[DFT (r2SCAN)] interstitial C at the coincidence interface of tetragonal MoSi2(110) with O-terminated α-quartz SiO2(0001), energetically preferred site, 1.59 nm² of interface per solute atom, 9:7 surface cells matched at 19°, mismatch strain of 4.4% and 4% taken up by SiO2 (remark: an idealized interface, with no sites tried inside the SiO2; the partner has distorted): r_min(C–Si) measured from the solute = 1.80 angstrom, r_min(C–Mo) measured from the solute = 1.96 angstrom, C solute charge from Bader analysis = -1.88 e, C solute Voronoi volume = 11.9 Å3